- Hf2SnSSe5 (space group Cm): HSE06+D3(BJ) calculated smallest valence-to-conduction band gap at the same k-point 1.164 eV
- Au4CuIn4 (space group I-42m): r2SCAN (remark: doubtful: this method may have relaxed the cell to another structure than the given one) ΔEf -0.18 eV/atom
- Ag2VPO6 (space group C2/m), -1% biaxial strain in the (100) plane: HLE17 hole eff. mass (directional harmonic avg.) 3.517 m0
- IrPt2CoAl4 (space group Cmmm): HSE06 density of states within about 0.2 eV of the Fermi energy 0.195 states/eV per atom